Computed values

Formula & Space group & Method & Direct absorption at 589 nm [per μm] \\
\hline
InSbSeS$_2$ & P2$_1$/m & r2SCAN+rVV10 shifted to the HSE06 gap & 15 \\